the gas-phase ion-pair formation e⁻ + AlH(OtBu) → Al(OtBu)⁺ + H⁻ + e⁻ | r²SCAN-D4//ωB97X-D3(BJ) (remark: not checked against measurements) | thermochemical onset at 0 K: 9.22 eV
gas-phase dissociative electron attachment e⁻ + AlMe2(OPh) → AlMe(OPh)⁻ + CH3 | ωB97M-V//ωB97X-D3(BJ) (remark: not checked against measurements) | thermochemical onset at 0 K: 2.15 eV
SiH(NSi2H6) + H⁺ + 2e⁻ channel in the electron ionization of gas-phase SiH2(NSi2H6) | CCSD(T)//ωB97X-D3(BJ) (remark: not checked against measurements) | thermochemical onset at 0 K: 15.90 eV
electron-attachment-induced cleavage of vapor-phase SiOClBr into neutral SiOCl and the atomic bromine anion | r²SCAN-D4//ωB97X-D3(BJ) (remark: not checked against measurements) | thermochemical onset at 0 K: 0.24 eV
e + AlCl(OSiH3) → Cl + Al(OSiH3)+ + 2e (dissociative ionization, gas phase) | ωB97M-V//ωB97X-D3(BJ) (remark: not checked against measurements) | thermochemical onset at 0 K: 11.80 eV
OH⁻ + InF fragmentation channel in DEA to gaseous InF(OH) | B2GP-PLYP-D3(BJ)//ωB97X-D3(BJ) (remark: not checked against measurements) | thermochemical onset at 0 K: -0.31 eV
dissociative (e,2e) ionization of gas-phase Ru(CO)3(PF3) to CO⁺ and neutral Ru(CO)2(PF3) | ωB97M-V//ωB97X-D3(BJ) (remark: not checked against measurements) | thermochemical onset at 0 K: 15.90 eV
gas-phase ion-pair dissociation e⁻ + HfF2(OH)2 → HfF(OH)2⁺ + F⁻ + e⁻ | PBE0-D3(BJ)//ωB97X-D3(BJ) (remark: not checked against measurements) | thermochemical onset at 0 K: 10.45 eV
CF3CHF + F⁺ + 2e⁻ channel in the electron ionization of gas-phase C2HF5, parent molecule: pentafluoroethane | CCSD(T)//ωB97X-D3(BJ) | thermochemical onset at 0 K: 22.37 eV
gas-phase ion-pair dissociation e⁻ + MoO2Cl(NH2) → MoOCl(NH2)⁺ + O⁻ + e⁻ | PBE0-D3(BJ)//ωB97X-D3(BJ) (remark: not checked against measurements) | thermochemical onset at 0 K: 12.95 eV
gas-phase dissociative ionization e⁻ + MoCpH2 → MoCpH + H⁺ + 2 e⁻ | ωB97M-V//ωB97X-D3(BJ) (remark: not checked against measurements; a ground state's spin is unsure) | thermochemical onset at 0 K: 16.26 eV
gas-phase dissociative ionization e⁻ + GaCl3(NMe3) → GaCl2(NMe3)⁺ + Cl + 2 e⁻ | PBE0-D3(BJ)//ωB97X-D3(BJ) (remark: not checked against measurements) | thermochemical onset at 0 K: 10.81 eV